transition-state theory on rev-vdW-DF2//r²SCAN+rVV10 (no better than guessing on published processes) gives the initial uptake of HfCl4 after the inhibitor N,N-dimethylaniline (100 Pa; a full layer wherever it stays) on bare W(110) vs. amorphous Si3N4, NH2 and NH densities 4.3 and 4.3 nm⁻² (precursor partial pressure 10 Pa) (remark: this method missed its lab check on sticking probabilities; first steps on ideal surfaces, not a film's selectivity; one patch of a glass that a learned potential made; the limits are for a further step that takes 1 s or no time; the slab has a lower form; this approach missed its lab check on selectivity; uptake on Si3N4 may be too high; uptake on W(110) may be too low) a lower limit of log_10[R_uptake(W(110))/R_uptake(Si3N4)] at 150 °C of -10.2, a lower limit of log_10[R_uptake(W(110))/R_uptake(Si3N4)] at 250 °C of -11.7, a lower limit of log_10[R_uptake(W(110))/R_uptake(Si3N4)] at 350 °C of -12.7, a log10(uptake rate on W(110) / uptake rate on Si3N4) at 150 °C, upper limit of 0.0, a log10(uptake rate on W(110) / uptake rate on Si3N4) at 250 °C, upper limit of -0.2 and a log10(uptake rate on W(110) / uptake rate on Si3N4) at 350 °C, upper limit of -0.6.